When thorium pyrophosphate [Pa-3] is calculated with r2SCAN+SOC, the VB spin splitting is 0.00 meV, the valence-band linear Rashba/Dresselhaus spin-splitting coefficient is 0.00 eV Å, the conduction-band spin splitting is 0.00 meV and the spin-splitting parameter α of the conduction band is 0.00 eV Å.
When Na4UO5 [I4/m] is calculated with r2SCAN+SOC, the VB spin splitting is 0.00 meV, the valence-band linear Rashba/Dresselhaus spin-splitting coefficient is 0.00 eV Å, the conduction-band spin splitting is 0.00 meV and the spin-splitting parameter α of the conduction band is 0.00 eV Å.
We ran r2SCAN+SOC on KBrF2 [R-3m] and found that its VB spin splitting is 0.00 meV, its valence-band linear Rashba/Dresselhaus spin-splitting coefficient is 0.00 eV Å, its conduction-band spin splitting is 0.00 meV and its spin-splitting parameter α of the conduction band is 0.00 eV Å.
We ran r2SCAN+SOC on FrYPo2 [P63/mmc] and found that its VB spin splitting is 0.00 meV, its valence-band linear Rashba/Dresselhaus spin-splitting coefficient is 0.00 eV Å, its conduction-band spin splitting is 0.00 meV and its spin-splitting parameter α of the conduction band is 0.00 eV Å.
We ran r2SCAN+SOC on Zn2GaAsO6 [C2/c] and found that its VB spin splitting is 0.00 meV, its valence-band linear Rashba/Dresselhaus spin-splitting coefficient is 0.00 eV Å, its conduction-band spin splitting is 0.00 meV and its spin-splitting parameter α of the conduction band is 0.00 eV Å.
When MgZr(SO4)3 [R3c] is calculated with r2SCAN+SOC, the VB spin splitting is 0.00 meV and the conduction-band spin splitting is 0.00 meV.
We ran r2SCAN+SOC on Ba4PdP2 [I-42d] and found that its VB spin splitting is 0.00 meV and its conduction-band spin splitting is 0.00 meV.
When Cs2NaRhCl6 [Fm-3m] is calculated with r2SCAN+SOC, the VB spin splitting is 0.00 meV, the valence-band linear Rashba/Dresselhaus spin-splitting coefficient is 0.00 eV Å, the conduction-band spin splitting is 0.00 meV and the spin-splitting parameter α of the conduction band is 0.00 eV Å.
When Sr4GeTeI2 [P2/m] is calculated with r2SCAN+SOC, the VB spin splitting is 0.00 meV, the valence-band linear Rashba/Dresselhaus spin-splitting coefficient is 0.00 eV Å, the conduction-band spin splitting is 0.00 meV and the spin-splitting parameter α of the conduction band is 0.00 eV Å.
When RbTlMgF6 [Imma] is calculated with r2SCAN+SOC, the VB spin splitting is 0.00 meV, the valence-band linear Rashba/Dresselhaus spin-splitting coefficient is 0.00 eV Å, the conduction-band spin splitting is 0.00 meV and the spin-splitting parameter α of the conduction band is 0.00 eV Å.
When Ca3ZnO4 [Cmmm] is calculated with r2SCAN+SOC, the VB spin splitting is 0.00 meV, the valence-band linear Rashba/Dresselhaus spin-splitting coefficient is 0.00 eV Å, the conduction-band spin splitting is 0.00 meV and the spin-splitting parameter α of the conduction band is 0.00 eV Å.
When CdIn2GeAs4 [I-42m] is calculated with r2SCAN+SOC, the VB spin splitting is 1 meV, the valence-band linear Rashba/Dresselhaus spin-splitting coefficient is 0.20 eV Å, the conduction-band spin splitting is 0.00 meV and the spin-splitting parameter α of the conduction band is 0.09 eV Å.